First-principles data

[r2SCAN + Boltzmann transport with a constant mean free path] BaAu5 in P6/mmm, r2SCAN structure (remark: this method missed its lab check; a component's sign depends on the scattering that is assumed; so anisotropic that a polycrystal's value can lie far from the mean): ordinary RH (B ∥ a, B → 0, 295 K) = -0.373 ×10⁻¹⁰ m³/C, ordinary Hall resistivity per unit field ρH/B at 295 K for weak B along c (negative for electron-like conduction) = -3.68 ×10⁻¹⁰ m³/C, orientationally averaged weak-field ordinary Hall coefficient at 295 K = -1.48 ×10⁻¹⁰ m³/C
[r2SCAN+rVV10] Si(100)-(2×1) with one OH and one H per dimer, all OH on the same side of the dimer row, reaction O-H* + MoO2Cl2 → O-MoO2Cl* + HCl (first ligand exchange), 1.18 nm² slab cell (remark: this method missed its lab check on barriers): barrier height referenced to the adsorbed state = 0.70 eV, TS energy vs. separated reactants = -0.24 eV, Ea,rev (from adsorbed products) = 0.11 eV, overall energy barrier including desorption (largest rise from any state to a later one) = 0.74 eV
[ωB97M-V/SMD//B3LYP-D4] wet-etch step in which aqueous OH⁻ breaks the Sn-O bond of the SnO2 cluster model Sn(OH)3-OSn(OH)3, 2 additional explicit water molecules, 1 M etchant, hydrolysis (remark: this method missed its lab check; includes the metal's uptake of water; the metal may hold too few waters; forms with a further bridge, which can be much lower, were left out): relative Gibbs energy of the pre-reactive complex (25 °C, separated reactants as zero) = -140.8 kJ mol⁻¹, G(TS) − ΣG(isolated reactants) for Sn–O bond cleavage at 25 °C = -92.7 kJ mol⁻¹, free energy of the product complex with respect to the isolated reactants at 25 °C = -102.3 kJ mol⁻¹
[r²SCAN] cubic ruthenium monosilicide in Pm-3m, diffusion of interstitial chlorine, at the top of the highest barrier on the 3D diffusion pathway, 4 Si and 2 Ru neighboring Cl: lower vibrational energy ħω of Cl perpendicular to the migration path (host atoms fixed) = 45 meV, higher Cl vibrational frequency ħω normal to the jump path in a rigid host lattice = 72 meV
[rev-vdW-DF2] the reaction Zn(hfac)* → Zn* + hfac* on Ru(0001), hfac: hexafluoroacetylacetonate (remark: this method puts whole depositions too far uphill): ΔE of reaction with adsorbates at infinite separation = -0.14 eV
[optB88-vdW//rev-vdW-DF2] dissociation of adsorbed CoH(PF2)(PF3) into adsorbed Co(PF2)(PF3) and H on the Al/Co-terminated CoAl(110) surface (remark: the same calculation in rev-vdW-DF2 missed its lab check): Ea from the adsorbed reactant = 0.15 eV
[r²SCAN] underdense amorphous InGaZnO4 of density 5.53 g/cm³, 12 non-hydroxyl O atoms (those within 4 Å of the defect) at interstitial H (charge +1; as a hydroxyl; nearest metals Zn at 2.5 Å, In at 2.6 Å, Zn at 2.6 Å, Ga at 2.7 Å and Zn at 2.9 Å) (remark: not checked against measurements; a learned potential made the glass; the structure isn't a minimum in HSE06; includes a lasting rearrangement of the glass; without the cell's charged background, about 0.2 eV higher per unit of positive charge): average initial-state O 1s BE shift vs. the same atoms in the defect-free cell = 0.14 eV
[harmonic transition-state theory on RPBE//rev-vdW-DF2] F–Si bond cleavage in adsorbed SiF, leaving F* and Si*, on tetragonal WSi2(112) with Si termination (remark: the surface itself rearranges): log10 k_fwd (s⁻¹) at 200 °C = 5.4, log10 k_fwd (s⁻¹) at 300 °C = 6.8, log10 k_fwd (s⁻¹) at 400 °C = 7.7, log₁₀(k_−1/s⁻¹), reverse step, per site with θ = 1 for each reacting adsorbate, T = 300 °C = 0.6
[HSE06] monoclinic zirconia, carbon dopant on an oxygen site complexed with the hydrogen interstitial, charge 0, spin 1/2, on the O site with 3 Zr at a mean 2.09 Å, about C1 symmetry, nucleus: O with 3 Zr at 2.06 to 2.16 Å, 2.9 Å from the atom with the most spin (remark: this charge is never the stable one): ¹⁷O isotropic hyperfine coupling constant = -9.72 MHz, ¹⁷O anisotropic HFCC A_aniso (A∥ = A_iso + 2A_aniso) = -4.51 MHz, ¹⁷O nuclear quadrupole coupling e²Qq/h = -0.66 MHz, asymmetry parameter η = 0.58, site spin magnetisation (Voronoi-cell integration) = 0.031 electrons, Ns↑ − Ns↓ in the atom's PAW sphere = 0.001 electrons
[r2SCAN+rVV10//rev-vdW-DF2] H-transfer step from adsorbed CCHCH2CHCCH2CH2CO to the Ir(111) surface, CCHCH2CHCCH2CH2CO* → CCHCH2CHCCHCH2CO* + H* (remark: the same calculation in rev-vdW-DF2 missed its lab check): Ea from the adsorbed reactant = 0.99 eV
[r²SCAN] In-Ga-Zn oxide (amorphous, 2:1:1 metal atomic ratio), Zn atom (bonded to 3 O; to 5 O without the defect; 2.40 Å from the defect) at an O vacancy holding one H (charge -1; as H on metal; the missing O was bonded to 2 Ga and 1 Zn; nearest metals Ga at 1.7 Å, Ga at 1.9 Å, Zn at 2.4 Å, Ga at 2.6 Å and Ga at 3.7 Å) (remark: such values missed their lab check; a learned potential made the glass; the structure isn't a minimum in HSE06; metals trap two of the electrons, and in HSE06 such forms are almost never as stable as charge +1): ⁶⁷Zn quadrupolar coupling constant C_Q = -24.3 MHz, electric field gradient asymmetry parameter = 0.53
[HSE06 ΔSCF on r2SCAN+rVV10 geometries] α-cristobalite SiO2(101) surface with 4.9 single silanol groups per nm², Cl atom (in Cl2HSi; bonded to Si; one of 2 alike) of the adsorbed product of the step O-H* + SiHCl3 → O-SiHCl2* + HCl, adsorbed at an areal density of 0.61/nm² (remark: its lab check passed, but had no case like this; the product may have lower forms): binding energy Eb of the chlorine 2p3/2 level with respect to the vacuum level of the surface without adsorbates (calibrated to one measured line) = 206.47 eV
[r2SCAN+rVV10] substrate-free Hf0.5Zr0.5O2 film with a thickness of 6 cation layers, cut parallel to the (010) plane of the polar Pca21 crystal, alternating hafnium and zirconium planes, polar along c, strained +1.5% in both in-plane directions, both faces bare (remark: not checked against measurements; it may have no barrier to the lower form; only metastable): mean nearest-neighbor cation–anion distance in cation layer 1 from the surface (two-face average) = 2.080 Å, mean nearest-neighbor cation–anion distance in cation layer 2 from the surface (two-face average) = 2.148 Å, mean nearest-neighbor cation–anion distance in cation layer 3 from the surface (two-face average) = 2.155 Å
[ωB97M-V/SMD//B3LYP-D4 with no outer waters] hydrated C10H9N2⁺ ion in solution, singlet, protonated at ring N; ligand, in any protonation state: 2,2′-bipyridine: net atomic charge of the most negative donor atom from IAO population analysis = -0.39 e, max q_IAO(H) = 0.375 e
[PBEsol ΔSCF on r2SCAN+rVV10 geometries] O-covered Mo(110) (0.50 ML, threefold sites, 2×1), C atom (bonded to 2 H, N and C) of intact adsorbed BuNH2, adsorbed at an areal density of 0.89/nm² (remark: not checked against measurements): core-level C 1s binding-energy shift (relative to C bonded to 2 H, N and C in gaseous BuNH2, after adding the adsorbate-free surface's work function) = -0.31 eV
[DD-RSH-CAM] InAl7N8 in Cm, Ga on In's site, an ordered alloy: minimum Ga–N interatomic distance in charge state 0 = 1.93 Å, off-center displacement of Ga (charge state 0) = 0.01 Å
[rev-vdW-DF2] adsorbed H atom on the Si-terminated CoSi2(111) surface precovered with 5.4 SiCl/nm², simulation cell of 1.12 nm² in the surface plane: net Bader charge of the adsorbate = -0.41 e, ΔΦ (after minus before adsorption) = -0.05 eV, ω_max of the adsorbate (harmonic) = 1501 cm-1
[rev-vdW-DF2] the sublimation 1/2 Al2(dmae)2(Me)4(s) → AlC6H16NO(g), molecular crystal, space group Pccn, 4 formula units per primitive cell, hypothetical packing copied from the In analogue (remark: this method missed its lab check on differences between like compounds): Δ_subE_ZPE = -5.7 kJ mol⁻¹
[r2SCAN+rVV10] amorphous HfO2 with 6.7 OH per nm², surface Hf atom (bonded to 6 O, and to C of the adsorbate; 1.4 Å below the adsorbate-free surface's top heavy atom) beside intact adsorbed AlMe3, coverage 0.84 per nm² (remark: one small patch, and a learned potential made the glass; a bond of the surface opens): length of the shortest hafnium–oxygen bond = 2.03 Å, longest Hf–O bond = 2.26 Å, r(Hf_surf–C_ads) = 2.71 Å
[GGA-PBEsol] cubic ScAl in Pm-3m, complex of one Sc atom on an Al site and one Al vacancy (remark: the same calculation in r2SCAN missed its lab check on diffusion in compounds): E_mig = 1.69 eV, activation energy for diffusion (formation + migration), stoichiometric crystal at 300 °C = 3.75 eV, migration barrier relative to the lowest metastable state along the path = 1.64 eV
[r2SCAN ΔSCF on HSE06 geometries] SiO2 on Si(001) under 1.5% biaxial tension, O atom (bonded to 2 Si at 1.63 Å with an angle of 151°; 6.0 Å from the defect's centre; 5.0 Å into the amorphous SiO2 from the interface) at interstitial H (charge +1; 4.7 Å into the amorphous SiO2 from the interface) in a stack (remark: atoms' shifts narrowly missed their lab check; one small model of the interface): ΔBE (O 1s, same atom, with defect minus without) = 0.46 eV
[optB88-vdW//rev-vdW-DF2] hexagonal vanadium disilicide in P6_222, (11-21)-oriented surface, outer planes as cut: VSi2/Si/VSi/VSi2 at depths of 0.0/1.4/1.5/1.8 Å (remark: not checked against measurements): work function Φ = 4.6 eV [experiment: VSi2 (P6222): work function = 3.2 eV (298 K)]
[r2SCAN-D4//ωB97X-D3(BJ)] oxo-transfer reaction WO2Cl2 + CO → WOCl2 + CO2 in the gas phase (remark: the same calculation in ωB97M-V missed its lab check on activation energies; the saddle lies below the separated products; strong spin-orbit coupling is left out): enthalpic barrier at 298 K from infinitely separated reactants along the singlet reaction path = 75.0 kJ mol⁻¹
[LAK on r2SCAN geometries] amorphous Ga-Zn oxide (Ga:Zn = 1:1), O atom (bonded to 2 Ga and 1 Zn; 2.93 Å from the defect) at an O vacancy holding one H (charge -1; as H on metal; the missing O was bonded to 2 Ga and 1 Zn; nearest metals Ga at 1.9 Å, Zn at 1.9 Å, Ga at 2.4 Å, Zn at 3.2 Å and Ga at 3.3 Å) (remark: such values missed their lab check; a learned potential made the glass; metals trap two of the electrons, and in HSE06 such forms are almost never as stable as charge +1): nuclear quadrupole coupling constant C_Q of ¹⁷O = 3.59 MHz
[RPBE on rescaled r2SCAN geometries] cubic rhodium in Fm-3m, unsupported (100) film with a thickness of 0.76 nm, made, 4 layers of atoms, upper face decorated with ordered chlorine adatoms at an areal density of 6.9 nm⁻² (remark: not checked against measurements): surface binding energy per adsorbed Cl atom with respect to ½ Cl2 (negative if favourable, not ZPE-corrected) = -1.75 eV
[r2SCAN+rVV10] polar orthorhombic (Pca21) Hf0.5Zr0.5O2 with V on 12.5% of the cation sites and N on 6.25% of the anion sites, stress-free, one quasi-random Hf14Zr14V4O60N4 cell, uniform polarization reversal with oxygen crossing the cation planes, through Pbcm: average relative displacement of anions and cations on polarization reversal = 0.787 Å, effective anion charge averaged over the switching path = -2.12 e
[optB86b-vdW on r2SCAN geometries] hexagonal molybdenum phosphide in P-6m2, solute Co atoms, chemical-potential range limited by precipitation of the pure elements or by vacancies forming spontaneously, without other compounds as competing phases (remark: the same calculation in r2SCAN missed its lab check): Mo-rich equilibrium activation enthalpy of diffusion via V_Mo, with its most stable site as the zero of energy = 5.87 eV, activation energy for Mo-vacancy-mediated diffusion at equilibrium under P-rich conditions, referenced to the most stable site = 4.50 eV
[PBEsol (partly with r2SCAN force constants) + T-matrix and Boltzmann transport] zinc-blende indium arsenide, hafnium dopant on an indium site, N_defect = 1e20 cm^-3, charge state +1, free-carrier scattering omitted (remark: the same calculation in r2SCAN missed its lab check on dopants that give free carriers; the defect's scattering is probably a little low; the host's gap nearly or wholly closes in this functional): κL (300 K, boundary MFP 20 nm) = 2.57 W m⁻¹ K⁻¹, κL (300 K, boundary MFP 100 nm) = 4.84 W m⁻¹ K⁻¹, κL (300 K, boundary MFP 1000 nm) = 8.45 W m⁻¹ K⁻¹
[DD-PBE0] a-In-Ga-Zn-O (In:Ga:Zn = 3:1:2) containing an O_i defect, peroxide-type site, coordination in charge state 0: O_a (Zn 2.16 Å, In 2.21 Å, In 2.40 Å), O_b (In 2.12 Å, In 2.25 Å) (remark: a learned potential made the glass; not checked against measurements, and a related check on crystals missed; a single hole may be bound too weakly; one site in one model; includes a lasting rearrangement of the glass): (0/-1) CTL below the CBM = 0.82 eV, (-1/-2) CTL below the CBM = 1.62 eV, (0/-1) CTL above the VBM = 2.20 eV, (-1/-2) CTL above the VBM = 1.39 eV
[ωB97M-V//ωB97X-D3(BJ)] gaseous GaMe(PH3), name: methyl(phosphine)gallium (remark: not checked against measurements; a structure keeps a stray imaginary mode; more diffuse functions might bind the anion more; the ion is at best metastable): adiabatic electron affinity (AEA) = -0.15 eV, anion vertical detachment energy = 0.06 eV
[HSE06] theta-alumina, sodium interstitial, minimum-energy geometry along the jump path (remark: a rival form or path lies close; not checked against measurements): relaxation volume in charge state +1 with the Fermi level at the valence band maximum = 11.9 Å³, relaxation volume in charge state +1 with the Fermi level at the conduction band minimum = 19.2 Å³
[r²SCAN] In-Ga-Zn oxide (amorphous, 1:2:1 metal atomic ratio), O atom (bonded to 2 In and 1 Ga; to 1 In, 1 Ga and 1 Zn without the defect; 2.55 Å from the defect) at interstitial H (charge -1; as H on metal; nearest metals Zn at 1.6 Å, Ga at 1.8 Å, In at 3.1 Å, Ga at 3.2 Å and Ga at 3.2 Å) (remark: such values missed their lab check; a learned potential made the glass; usually not the lowest form at this charge): nuclear quadrupole coupling constant C_Q of ¹⁷O = 5.81 MHz, electric field gradient asymmetry parameter = 0.19